According to PBEsol, wurtz-kesterite ZnCu2SiS4 (biaxial ε∥ = -3%, (001) plane) has a hole conductivity effective mass (directional harmonic mean) of 0.761 m_0, a ΔE vs. the undeformed cell of 16.16 meV atom⁻¹ and an average in-plane normal stress (+ tensile, − compressive) of -4.782 GPa. At the r2SCAN level, GaSc2N3 (Amm2) (on the lattice of GaAl2N3) shows a hole conductivity effective mass (directional harmonic mean) of 0.433 m_0. At the r2SCAN+D3(BJ) level, N (P-1, no. 2) (under uniaxial strain of +0.75% in the [010] direction) (remark: doubtful) shows a hole conductivity effective mass (directional harmonic mean) of 5.195 m_0. At the TASK level, PdZrSr2O6 (Fm-3m, no. 225) shows a hole conductivity effective mass (directional harmonic mean) of 1.829 m_0. According to PBEsol, ScSeS (P-1, no. 2) (remark: doubtful: the gap is so narrow that the bands may be inverted) has a hole conductivity effective mass (directional harmonic mean) of 0.164 m_0. At the MGGAC level, SiSSe (Ima2, no. 46) shows a hole conductivity effective mass (directional harmonic mean) of 1.654 m_0. According to r2SCAN, Mg4ZnSeTe4 (Cm) (+1.5% biaxial strain in the (001) plane) (remark: doubtful) has a hole conductivity effective mass (directional harmonic mean) of 0.453 m_0. At the LDA level, Li4HF3 (Pm-3m, no. 221) (under uniaxial strain of -1.5% in the [111] direction) shows a hole conductivity effective mass (directional harmonic mean) of 1.805 m_0, a ΔE vs. the undeformed cell of 1.182 meV atom⁻¹ and an applied uniaxial stress (σ > 0 for tension) of -2.092 GPa.